First-principles data

Q: What does G0W0 from r2SCAN, before the exciton give for Na10H(CH3)(CN2)4 [P-1]?
A: The theoretical QP gap E_g (G₀W₀, no e–h interaction) is 6.46 eV.